{"compound": "lead monotelluride", "space_group": "#225", "system": "brittle cleavage parallel to the (111) crystallographic plane, cleavage between adjacent Te and Pb planes spaced 1.89 Å apart", "method": "r2SCAN+rVV10 on r2SCAN geometries", "remark": "not checked against measurements", "maximum traction under rigid separation (estimated at the r2SCAN peak-traction opening) [GPa]": 10.6}
{"compound": "aluminium nitride", "space_group": "#186", "system": "brittle cleavage parallel to the (0001) crystallographic plane, wurtzite, asymmetric cut between planes 1.90 Å apart, Al outermost on one half, N on the other", "method": "r2SCAN", "remark": "not checked against measurements", "ideal cleavage strength (rigid separation) [GPa]": 51.2, "critical opening δc at peak cohesive stress [Å]": 0.6}